DFT results

* NH2/NH-terminated amorphous Si3N4 (4.3 NH2/nm², 4.3 NH/nm²), reaction [C5H7O2]* + Hf(OtBu)4 → OtBu* + [C5H7O2]Hf(OtBu)3 (Hf(OtBu)4 = tetrakis(tert-butoxo)hafnium) at a full inhibitor layer of acetylacetone (enol) (bound by Hacac + NH2* → C5H7O2* + NH3; 3.4 per nm²), supercell area 1.16 nm², p_gas = 10 Pa: transition-state theory on rev-vdW-DF2//r²SCAN+rVV10 (remark: not checked against measurements; crowded by its periodic images; from a constrained structure, not a true saddle; its edge-sharing tetrahedra may be unusually reactive; one patch of a glass that a learned potential made; the slab has a lower form; with estimated vibrations) Arrhenius activation energy at 250 °C, relative to the adsorbed state 7.28 eV, decadic logarithm of the rate coefficient in s⁻¹ for reaction out of the adsorbed state at 250 °C -60.1
* cubic zirconium(III) nitride in #225, vacant N site at the coherent twin boundary whose (111) twinning plane passes through the cation sites: RPBE on r²SCAN geometries (remark: not checked against measurements; the reference site may not be converged) E_seg at the site nearest the fault plane, negative for binding -0.007 eV
* MoSi2 in I4/mmm, O on Si's site at the stacking fault on (110), with a shift of 1/4[1-11]: r2SCAN (remark: not checked against measurements; the reference site may not be converged; a lower structure may be missing) E_seg at the site nearest the fault plane, negative for binding -0.619 eV
* a-InGaZnO4 (low density, 5.24 g/cc), Ga atom (bonded to 4 O; 3.73 Å from the defect) at interstitial H (charge +1; as a hydroxyl; nearest metals Ga at 2.4 Å, Zn at 2.5 Å, Ga at 2.7 Å, Ga at 3.4 Å and Zn at 3.5 Å): HSE06 on r²SCAN geometries (remark: such values missed their lab check; a learned potential made the glass) ⁷¹Ga quadrupolar coupling constant C_Q 7.3 MHz
* diamond cubic Si in Fd-3m, Al on Si's site next to interstitial Co, in its lowest form at each charge: r2SCAN P_min (q = 0), lowest principal value of the elastic dipole tensor Pij (P > 0 for expansion) 3.0 eV, median of the three elastic dipole tensor eigenvalues for the defect with charge 0 (positive when the crystal tends to expand) 3.0 eV, P1 in the 0 charge state (elastic dipole principal values ordered P1 ≥ P2 ≥ P3, positive for dilatation of the crystal) 5.7 eV
* Al(N(CH3)2)2Cl adsorbed on Al/Rh-terminated RhAl(110): detailed balance with unit sticking on RPBE//rev-vdW-DF2 (remark: the same calculation in rev-vdW-DF2 missed its lab check on binding energies) log10 k_des(200 °C) in s⁻¹ 8.7, log10 k_des(300 °C) in s⁻¹ 10.6, log10 k_des(400 °C) in s⁻¹ 11.9
* gaseous Ir(OMe)⁻, doublet, anion of: methoxoiridium: r²SCAN-D4//ωB97X-D3(BJ) (remark: a ground state's spin is unsure) electronic energy of the quartet relative to the doublet -0.05 eV
* V_O defect in the interface region of Al2O3 on Ge(001), 1.4 Å inside amorphous Al2O3 from interface 1 between Al2O3 and the upper (001) surface of Ge, site with 1 Al + 1 Ge coordination: r2SCAN (remark: one site in one model; a metastable level in HSE06; includes a wider rearrangement of the stack; the carrier is trapped on other atoms nearby; not converged with the cell's size; a lower structure may be missing; the same calculation in HSE06 missed its lab check) E(+2/+1) − EV, with EV of Ge 0.18 eV
* amorphous SiO2 with 4.1×10¹⁴ OH/cm², MoCl5 adsorbed on a full inhibitor layer of trimethoxy(propyl)silane (bound by Si(nPr)(OMe)3 + H* → SiC5H13O2* + CH4O; 2.8 per nm²), less one molecule per cell,, supercell area 1.45 nm², p_gas = 10 Pa: transition-state theory on HSE06-D3(BJ)//r²SCAN+rVV10 (remark: not checked against measurements; one patch of a glass that a learned potential made; the slab has a lower form; with estimated vibrations) log10(equilibrium coverage) of the molecularly adsorbed species at 400 °C, as a fraction of sites and with reactions neglected -5.1
* an adlayer of NH on Si-terminated C54-TiSi2(111), 1.36 nm² cell: rev-vdW-DF2 (remark: the surface itself rearranges) φ (coverage 13.2 nm⁻²) 2.78 eV, q_Bader per adsorbate (average, 13.2 nm⁻²) -1.51 e, φ (coverage 15.4 nm⁻²) 2.96 eV, q_Bader per adsorbate (average, 15.4 nm⁻²) -1.49 e, φ (coverage 16.1 nm⁻²) 2.94 eV, q_Bader per adsorbate (average, 16.1 nm⁻²) -1.48 e
* gaseous AlMe2(OAc)⁻, doublet, anion of: (acetato)dimethylaluminium: ωB97X-D3(BJ) (remark: the ion is at best metastable) energy of zero-point vibrations 3.289 eV
* wurtzite AlN with Fe on 4.17% of the cation sites, stress-free, one quasi-random Al46Fe2N48 cell, single domain: LDA (remark: not checked against measurements) 33 component of the piezoelectric stress tensor e 1.61 C/m², 31 component of the piezoelectric stress tensor e -0.65 C/m², 15 component of the piezoelectric stress tensor e -0.34 C/m², e31,f -1.16 C/m²
* gas-phase dissociative ionization e⁻ + TeCl(OMe) → Te(OMe) + Cl⁺ + 2 e⁻: B2GP-PLYP-D3(BJ)//ωB97X-D3(BJ) (remark: not checked against measurements) thermodynamic threshold energy at 0 K 15.56 eV
* cubic PtAl in #198, free-standing (100) slab, 2.93 nm thick,, 24-atomic-layer slab, Al/Pt termination on both sides, each cut 0.92 Å above the adjacent Al/Pt layer: PBEsol on rescaled r²SCAN geometries (remark: this method missed its lab check on elements' work functions) workfunction ϕ 4.57 eV
* CH3C(CH2)C(CH2)CH2 adsorbed on the Ru(10-15) surface: optB88-vdW//rev-vdW-DF2 (remark: the same calculation in rev-vdW-DF2 missed its lab check) energy of formation from CH4(g) and H2(g) 3.16 eV
* CH2CHC on Al-terminated γ-TiAl(110): rev-vdW-DF2 shortest C–Al bond length between adsorbate and surface 2.08 angstrom, shortest C–Ti bond length between adsorbate and surface 2.08 angstrom, longest C-C bond length in the adsorbate 1.43 angstrom, longest carbon-hydrogen bond length in the adsorbate 1.10 angstrom
* bare monoclinic-phase HfO2 (-111) substrate, Hf atom (bonded to 3 N and 5 C, and to 2 O of the surface) of intact adsorbed HfCp(NMe2)3, 0.76 nm⁻² coverage: r²SCAN ΔSCF on r²SCAN+rVV10 geometries (remark: its lab check passed, but had no case like this; less sure for a transition metal in a compound) Hf 4f7/2 core-level shift with respect to the substrate line -0.40 eV, Hf 4f7/2 core-level shift excluding final-state screening, relative to the same line of the substrate -0.17 eV, final-state term of ΔEB(Hf 4f7/2) relative to the substrate peak -0.23 eV
* amorphous In-Ga-Zn-O (In:Ga:Zn = 1:3:2), O atom (bonded to 1 In and 2 Ga; to 1 In and 3 Ga without the defect; 3.88 Å from the defect) at interstitial H (charge -1; as a hydroxyl; nearest metals Ga at 2.3 Å, Zn at 2.5 Å, Ga at 2.8 Å, Zn at 2.8 Å and Ga at 2.9 Å): HSE06 on r²SCAN geometries (remark: such values missed their lab check; a learned potential made the glass; metals trap two of the electrons, and in HSE06 such forms are almost never as stable as charge +1; the sign means little, as η is near 1) nuclear quadrupole coupling constant C_Q of ¹⁷O -1.68 MHz
* amorphous In-Zn-O with In:Zn = 1:2, Zn atom (bonded to 4 O; 2.53 Å from the defect) at interstitial H (charge -1; as H on metal; nearest metals Zn at 1.5 Å, In at 2.2 Å, Zn at 2.5 Å, In at 2.6 Å and Zn at 2.8 Å): r2SCAN (remark: such values missed their lab check; a learned potential made the glass; usually not the lowest form at this charge; includes a lasting rearrangement of the glass) nuclear quadrupole coupling constant C_Q of ⁶⁷Zn 15.3 MHz, EFG asymmetry parameter η 0.82
* gas-phase ligand exchange NbH3Cp2 + Al(CH3)3 → NbH2(CH3)Cp2 + AlH(CH3)2: ωB97M-V//ωB97X-D3(BJ) (remark: not checked against measurements) enthalpy change of the reaction at 298 K 74.8 kJ mol⁻¹, reaction Gibbs energy ΔrG at 100 °C and 1 bar 76.3 kJ mol⁻¹, reaction Gibbs energy ΔrG at 200 °C and 1 bar 76.4 kJ mol⁻¹, reaction Gibbs energy ΔrG at 300 °C and 1 bar 76.3 kJ mol⁻¹, reaction Gibbs energy ΔrG at 400 °C and 1 bar 76.2 kJ mol⁻¹
* solid Sn(PMe3)2Cl4, molecular solid, P21/c, 2 f.u. per primitive cell: PBE0-D4//rev-vdW-DF2 (remark: the same calculation in rev-vdW-DF2 missed its lab check on differences between like compounds) static energy of sublimation ΔE_sub, phonons and molecular vibrations excluded 145.6 kJ mol⁻¹, latent heat of sublimation at 298 K 140.3 kJ mol⁻¹, D4 contribution to ΔE_sub (static) 117.4 kJ mol⁻¹
* fluorite-type cobalt disilicide in #225, Pd–vacancy pair moving on the Co sublattice, path: the lowest for long-range travel: r2SCAN (remark: not checked against measurements) activation energy for migration 2.60 eV, migration volume ΔVm = ∂Em/∂P 2.4 Å³, lowest slope of migration energy vs. tensile biaxial strain in the (001) plane among hop orientations -88 meV/%, dE_m/dε for in-plane biaxial strain, (001) plane (ε > 0 in tension, max. over orientations) 67 meV/%, smallest signed change in migration barrier per unit tensile strain over all orientations, uniaxial stress along [100] -64 meV/%, largest (most positive) strain coefficient of the migration energy among orientations, under uniaxial tension along [100] 32 meV/%
* aluminum(III) oxide, knocked-on aluminum atom, corundum, CN = 6 (O), 190 atoms, 0 K, PKA direction [1 -0.12 -0.88 -0.05], 38° off a PKA-to-ligand vector, impact parameter b = 0.8 Å to Al 2.7 Å ahead: r²SCAN molecular dynamics (remark: this method missed its lab check in oxides; from the kinematics of one head-on collision with a free atom) kinematic threshold energy Eth of incident Xe ions for any lasting lattice damage 137 eV, threshold electron energy for any lasting knock-on damage 600 keV
* perovskite-structured CaTiO3, (001) film coherently strained to LaNiO3, space group P21/m: DD-PBE0 on r²SCAN+rVV10 geometries (remark: not checked against measurements) calculated electronic band gap 3.87 eV
* an adatom of Te on free-standing monolayer 2H-MoTe2: r²SCAN+rVV10 (remark: not checked against measurements) E^f[X^0] with μ_Te fixed at bulk elemental Te 1.15 eV, energy of formation when neutral, molybdenum-rich environment 1.48 eV, energy of formation when neutral, tellurium-rich environment 1.15 eV
* gaseous IrH(PF3)3, name: hydridotris(trifluorophosphine)iridium: ωB97X-D3(BJ) r(Ir-H) 1.651 angstrom, Ir–P distance (center to ligand) 2.198 angstrom, θ_min(H–Ir–P) 82 °, maximum bond angle θ(H-Ir-P) 179 °, smallest P–Ir–P valence angle 98 °, largest P–Ir–P bond angle 155 °
* Cu3Al in Pmmn, interstitial Cu, with the a axis shorter than b: r²SCAN + transition-state theory with r²SCAN vibrations (remark: this method missed its lab check on diffusion in compounds; the barrier is too low for transition-state theory) log10 of the defect diffusion coefficient along the a axis in cm²/s at 300 °C -3.2
* phosphorus-doped oxide (PSG) with 1 P per 8 Si (Si32P4O74 cell), reaction Si-O + HBr → Si-Br + H-O of one molecule with one Si-O bond, arithmetic mean across 3 typical bonds: r²SCAN+rVV10 (remark: this method missed its lab check on reaction energies; the glass is a bond-switching model; at some sites the attacked bond doesn't fully break) E(product) − E(empty glass) − E(free molecule) 1.05 eV
* pair of neutral F and Zr atoms in vacuum, lowest of the calculated electronic states: scalar-relativistic r²SCAN energy of the highest occupied orbital at an internuclear distance of 0.15 Å -2.89 eV, energy of the highest occupied orbital at an internuclear distance of 0.2 Å -5.07 eV, energy of the highest occupied orbital at an internuclear distance of 0.25 Å -4.23 eV, energy of the highest occupied orbital at an internuclear distance of 0.3 Å -5.24 eV, energy of the highest occupied orbital at an internuclear distance of 0.35 Å -5.28 eV, energy of the highest occupied orbital at an internuclear distance of 0.4 Å -5.02 eV
* an isolated pair of neutral N and Re atoms, lowest electronic state found, spin-unrestricted: scalar-relativistic r²SCAN ⟨S^2⟩ at 0.2 Å separation 0.00, ⟨S^2⟩ at 0.25 Å separation 0.00, ⟨S^2⟩ at 0.3 Å separation 0.00, ⟨S^2⟩ at 0.35 Å separation 0.00, ⟨S^2⟩ at 0.4 Å separation 0.00, ⟨S^2⟩ at 0.45 Å separation 0.00
* single Nb_Si defect 4.6 Å beneath the Si-terminated NiSi2(111) surface: rev-vdW-DF2 Nb height above the topmost atoms of the clean surface -4.56 angstrom, off-centre displacement of the niobium atom 0.06 angstrom, Nb–Ni nearest-neighbour distance 2.45 angstrom, Nb–Si nearest-neighbour distance 2.72 angstrom, Nb Bader charge 1.07 e, maximum relaxation distance of any host atom 0.23 angstrom
* reaction ScBr3(g) + SiH2Cl2(g) → Sc(SiHCl2)Br2(g) + HBr(g): CCSD(T)//ωB97X-D3(BJ) (remark: not checked against measurements) enthalpy change of the reaction at 298 K 153.4 kJ mol⁻¹